Calculated properties

According to LAK, triclinic Mg2SnPbPAs3 (P1) has a reciprocal of the direction-averaged inverse hole effective mass of 0.208 m_0. According to r²SCAN+D3(BJ), triclinic MgBiSbF12 (P1) has a minimum optical phonon frequency ω_min at the Γ point (imaginary modes negative) of 73.56 cm⁻¹.